Computed values

clean (110) surface of RuAl, surface Ru atom (bonded to 6 Al and 4 Ru, and to N of the adsorbate; 0.1 Å above the adsorbate-free surface's top heavy atom; one of 2 alike) beside intact adsorbed benzotriazole, coverage 1.00 × 10¹⁴ cm⁻² by r²SCAN ΔSCF on r²SCAN+rVV10 geometries (remark: its lab check passed, but had no case like this) => Ru 3d5/2 BE shift from the substrate signal 0.17 eV, initial-state contribution to the Ru 3d5/2 core-level shift relative to the substrate peak 0.25 eV, screening component of the substrate-referenced ruthenium 3d5/2 binding-energy shift -0.08 eV